Calculated properties

DFT-r2SCAN gives an O atom (bonded to 1 In, 1 Ga and 2 Zn; 2.92 Å from the defect) at interstitial H (charge +1; as a hydroxyl; nearest metals Zn at 2.5 Å, In at 2.6 Å, In at 2.6 Å, In at 2.7 Å and Ga at 2.9 Å) in a-InGaZnO₄ at a low density of 5.53 g/cm³ (remark: not checked against measurements; a learned potential made the glass; without the cell's charged background, about 0.2 eV higher per unit of positive charge; with the core hole its sign may differ) an initial-state O 1s core-level binding energy shift relative to the O average in the defect-free film of 0.09 eV and an initial-state ΔBE(O 1s) vs. the same atom without the defect of 0.02 eV.